Simulation summary

formula	symmetry	case	functional	remark	result
3C-SiC	F-43m	defect pair of a C antisite on the Si site and Al on the Si site, in its lowest form at each charge	HSE06	not checked against measurements	relaxation volume (charge -1, Fermi level at the valence band top) -6.2 Å³; relaxation volume (charge -1, Fermi level at the conduction band bottom) -5.8 Å³; slope of the formation energy with tensile biaxial strain in the (001) plane (charge -1, Fermi level at the valence band top, minimum over orientations) 104 meV/%; slope of the formation energy with tensile biaxial strain in the (001) plane (charge -1, Fermi level at the valence band top, maximum over orientations) 128 meV/%; slope of the formation energy with tensile strain under uniaxial stress along [110] (charge -1, Fermi level at the valence band top, minimum over orientations) 48 meV/%; slope of the formation energy with tensile strain under uniaxial stress along [110] (charge -1, Fermi level at the valence band top, maximum over orientations) 69 meV/%
baddeleyite (ZrO2)	-	defect pair of Sr on the Zr site and Cl on the O site, in its lowest form at each charge	HSE06	not checked against measurements	relaxation volume (charge -1, Fermi level at the valence band top) 15.9 Å³; relaxation volume (charge -1, Fermi level at the conduction band bottom) 16.5 Å³; slope of the formation energy with tensile biaxial strain in the (001) plane (charge -1, Fermi level at the valence band top) -513 meV/%; slope of the formation energy with tensile strain under uniaxial stress along [100] (charge -1, Fermi level at the valence band top) -116 meV/%
wurtzite GaN	P63mc	defect pair of an interstitial F atom and Sc on the Ga site, in its lowest form at each charge	DD-r2SCAN	not checked against measurements	relaxation volume (charge -1, Fermi level at the valence band top) 13.4 Å³; relaxation volume (charge -1, Fermi level at the conduction band bottom) 7.4 Å³; slope of the formation energy with tensile biaxial strain in the (001) plane (charge -1, Fermi level at the valence band top) -265 meV/%; slope of the formation energy with tensile strain under uniaxial stress along [100] (charge -1, Fermi level at the valence band top, minimum over orientations) -92 meV/%; slope of the formation energy with tensile strain under uniaxial stress along [100] (charge -1, Fermi level at the valence band top, maximum over orientations) -82 meV/%
alpha-Al2O3	R-3c	defect pair of Y on the Al site and La on the Al site, in its lowest form at each charge	HSE06	not checked against measurements	relaxation volume (charge 0) 30.2 Å³; slope of the formation energy with tensile biaxial strain in the (001) plane (charge 0) -1034 meV/%; slope of the formation energy with tensile strain under uniaxial stress along [100] (charge 0, minimum over orientations) -380 meV/%; slope of the formation energy with tensile strain under uniaxial stress along [100] (charge 0, maximum over orientations) -346 meV/%
wurtzite AlN	P63mc	Ca on Al's site next to Li on Al's site, in its lowest form at each charge	r2SCAN	the pair may not be bound; not checked against measurements	relaxation volume (charge -3, Fermi level at the valence band top) 15.9 Å³; relaxation volume (charge -3, Fermi level at the conduction band bottom) -4.3 Å³; slope of the formation energy with tensile biaxial strain in the (001) plane (charge -3, Fermi level at the valence band top) -733 meV/%; slope of the formation energy with tensile strain under uniaxial stress along [100] (charge -3, Fermi level at the valence band top, minimum over orientations) -263 meV/%; slope of the formation energy with tensile strain under uniaxial stress along [100] (charge -3, Fermi level at the valence band top, maximum over orientations) -261 meV/%
diamond cubic Si	-	defect pair of an interstitial O atom and a substitutional Se impurity, in its lowest form at each charge	HSE06	-	relaxation volume (charge +2, Fermi level at the valence band top) 16.9 Å³; relaxation volume (charge +2, Fermi level at the conduction band bottom) 11.2 Å³; slope of the formation energy with tensile biaxial strain in the (001) plane (charge +2, Fermi level at the valence band top, minimum over orientations) -132 meV/%; slope of the formation energy with tensile biaxial strain in the (001) plane (charge +2, Fermi level at the valence band top, maximum over orientations) -125 meV/%; slope of the formation energy with tensile strain under uniaxial stress along [110] (charge +2, Fermi level at the valence band top, minimum over orientations) -114 meV/%; slope of the formation energy with tensile strain under uniaxial stress along [110] (charge +2, Fermi level at the valence band top, maximum over orientations) -10 meV/%
HfZrO4	Pc	defect pair of Sc on the Hf site and N on the O site, an ordered alloy, in its lowest form at each charge	HSE06	not checked against measurements	relaxation volume (charge +1, Fermi level at the valence band top) 4.6 Å³; relaxation volume (charge +1, Fermi level at the conduction band bottom) 6.3 Å³
monoclinic HfO2	P21/c	C on O's site next to Sc on Hf's site, in its lowest form at each charge	HSE06	not checked against measurements	relaxation volume (charge +2, Fermi level at the valence band top) -1.8 Å³; relaxation volume (charge +2, Fermi level at the conduction band bottom) -1.7 Å³
cubic BAs	-	interstitial He atom, in the lowest form on its migration path	PBEsol	not checked against measurements	relaxation volume (charge 0) 4.5 Å³
diamond-cubic Ge	-	defect pair of a substitutional Bi impurity and a substitutional B impurity, in its lowest form at each charge	DD-r2SCAN	-	relaxation volume (charge 0) -5.4 Å³; slope of the formation energy with tensile biaxial strain in the (001) plane (charge 0) 32 meV/%; slope of the formation energy with tensile strain under uniaxial stress along [110] (charge 0, minimum over orientations) 9 meV/%; slope of the formation energy with tensile strain under uniaxial stress along [110] (charge 0, maximum over orientations) 23 meV/%